DFT results

When SiH3SiH2* on Ru(10-11) is calculated with r²SCAN+rVV10//rev-vdW-DF2 (remark: the same calculation in rev-vdW-DF2 missed its lab check; some starts fell apart, so it may be short-lived), the formation energy (against SiH4(g) and H2(g)) is -3.06 eV. When RhCp(CO) adsorbed on Si-terminated MnP-type RhSi(011) (axes b < a < c) is calculated with rev-vdW-DF2 (remark: this method missed its lab check), the formation energy (against Rh(s), CH4(g), H2O(g) and H2(g)) is 6.04 eV. When adsorbed CH3CNCH3 on Ni/Si-terminated NiSi(111) is calculated with optB88-vdW//rev-vdW-DF2 (remark: the same calculation in rev-vdW-DF2 missed its lab check), the formation energy (against CH4(g), NH3(g) and H2(g)) is 1.73 eV. When fluorine incorporated in place of oxygen in an amorphous In-Ga-O network (In-to-Ga ratio of 3 to 1) (on O site, pre-defect bond distances 1.95 Å to Ga and 2.14/2.26/2.45 Å to In, EC − EF = 0, w.r.t. ½F2 and ½O2) is calculated with HSE06 (relaxed in HSE06) (remark: a learned potential made the glass; not checked against measurements; one site in one model; includes a lasting rearrangement of the glass), the formation energy (charge -1) is 2.15 eV.